Simulation summary

Q: What does GGA-PBEsol give for a (110)-oriented surface of AgRhY2 (Fm-3m)?
A: The E_vac − EF is 3.35 eV.

Task: estimate the r2SCAN+U+rVV10 result for Ni2GeO4 (nickel germanate) (Fd-3m) (temperature: 300).
Answer: four-phonon contribution to the total scattering rate of heat-carrying phonons at 300 K (BTE, r2SCAN+U) 2.8 % and Λ50 (r2SCAN+U phonon BTE, 300 K) 187.4 nm

Task: estimate the HSE result for CS2 (carbon disulphide) (I-42d).
Answer: V/N 15.5 Å^3/atom

Task: estimate the r2SCAN+D4 result for PtSe (P4_2/mmc).
Answer: density ρ 10.62 g/cm3

Task: estimate the AMSET without the carriers' screening of phonons (r2SCAN's bands fitted to HSE06's, with spin-orbit coupling) result for ZnMg2SbAs (P3m1) (temperature: 300, bands: hse06, carriers: electrons, doping: 19).
Answer: electron mobility at 300 K (AMSET) 248 cm² V⁻¹ s⁻¹, μe (AMSET, 300 K, second-best axis) 243 cm² V⁻¹ s⁻¹, Fröhlich scattering fraction for electrons in the impurity-free crystal at 300 K 93 %, intrinsic electron–polar-phonon scattering rate at 300 K 33.2 per ps, AMSET-calculated mobility at 300 K for an electron concentration of 10¹⁹ cm⁻³ 196 cm² V⁻¹ s⁻¹ and electrical conductivity at an electron concentration of 10¹⁹ cm⁻³ and 300 K (AMSET) 315 S/cm

Task: estimate the r²SCAN result for PrRu2Si2 (I4/mmm) (remark: 4f moments left out).
Answer: magnetic moment per atom 0.00 Bohr magnetons per atom
Experiment gives it a saturation moment per atom of 0.538 μB (bulk magnetization).

Q: What does r²SCAN give for Mg4Sc2N (P-3m1)?
A: The shear modulus is 42 GPa and the modulus of elasticity is 102 GPa.

Task: estimate the r²SCAN result for GaDy3O6 (Cmc2_1).
Answer: incompressibility 157 GPa